Calculated properties

[GGA-PBEsol] TiWPtAl [No. 99]: formation energy per atom = -0.45 eV per atom
[GGA-PBE] SnGe₅Se₂Te₄ [No. 8], -1% uniaxial strain along [001]: unit-cell parameter a = 14.12 Å, unit-cell parameter b = 4.179 Å, c lattice constant = 11.97 Å, crystallographic density Dx = 5.871 g/cm3, mean nearest-neighbour distance = 2.772 Å, shortest Sn–neighbor distance in the first coordination shell = 2.836 Å
[GFN1-xTB (tight binding)] ordered Hf₀.₂₅Ti₀.₂₅Zr₀.₅S₂ [No. 21], +3% biaxial strain in the (100) plane, other dimensions held: elastic strain energy = 14.21 meV per atom, mean biaxial stress (tension positive) = 3.093 GPa
[revPBE] ordered Sc₀.₂₅Al₀.₇₅N [No. 215]: average volume per atom = 11.8 A^3/atom